HSE06 hybrid DFT run on AgCuTl₂S₄ (space group I4̄2m, no. 121) finished: theoretical minimum direct energy gap = 0.198 eV
GW (G₀W₀@HSE06) run on Ba₂CdB₂O₆ (space group C2/m, no. 12), +3% axial strain in the [010] direction finished: theoretical minimum direct energy gap = 5.913 eV
WC run on KGaGe (space group P63/mmc) (remark: doubtful: the gap is so narrow that the bands may be crossed or inverted) finished: theoretical minimum direct energy gap = 0.078 eV
GGA-PBEsol run on MgLiCuSnS₄ (space group I4̄, no. 82) finished: theoretical minimum direct energy gap = 0.980 eV